ordered Ga2Se0.5S2.5 (Cm); vdW-DF3-opt1; alloy formation enthalpy from the Cmc21 parent compounds Ga2S3 and Ga2Se3: 7.594 meV atom⁻¹